First-principles data

| Formula | Case | Functional | Remark | Result |
|---|---|---|---|---|
| complex of one oxygen vacancy and 2 hydrogen atoms near the interface of Al2O3 on GaN(0001) | Ga-face (0001) GaN/a-Al2O3 interface 1, 1.1 Å into the Al2O3 | r2SCAN meta-GGA | one site in one model; includes a wider rearrangement of the stack; a lower structure may be missing; not checked against measurements | binding energy (positive if bound) relative to 2 free H atoms (charge +2 before and after) 5.11 eV; binding energy (positive if bound) relative to 2 free H atoms (Fermi level at mid-gap of GaN) 5.11 eV |
| V_Si(H)_2 complex in the near-interface region of Si2N2O on Si(001) | 3.5 Å from interface 1 on the Si side | HSE06 hybrid DFT | one site in one model; includes a wider rearrangement of the stack; a broken-symmetry spin state; not checked against measurements | binding energy (positive if bound) relative to 2 free H atoms (Fermi level at the CBM of Si) 6.56 eV |
| V_O–2H complex near the o-HfO2(100)/a-SiO2 interface | 0.3 Å deep in the o-phase HfO2, relative to interface 1 | r2SCAN meta-GGA | one site in one model; includes a wider rearrangement of the stack; not checked against measurements | binding energy (positive if bound) relative to 2 free H atoms (charge +2 before and after) 5.02 eV; binding energy (positive if bound) relative to 2 free H atoms (charge +1 before and after) 4.96 eV; binding energy (positive if bound) relative to 2 free H atoms (Fermi level at mid-gap of orthorhombic HfO2) 5.02 eV |
| V_O carrying 2 extra H atoms near the GeO2/Ge(001) heterointerface | 0.4 Å into the a-GeO2 from interface 1 | HISS | one site in one model; not checked against measurements | binding energy (positive if bound) relative to 2 free H atoms (charge +2 before and after) 5.84 eV; binding energy (positive if bound) relative to 2 free H atoms (charge +1 before and after) 5.05 eV; binding energy (positive if bound) relative to 2 free H atoms (charge 0 before and after) 5.30 eV; binding energy (positive if bound) relative to 2 free H atoms (Fermi level at the VBM of Ge) 5.56 eV; binding energy (positive if bound) relative to 2 free H atoms (Fermi level at mid-gap of Ge) 5.30 eV; binding energy (positive if bound) relative to 2 free H atoms (Fermi level at the CBM of Ge) 5.30 eV |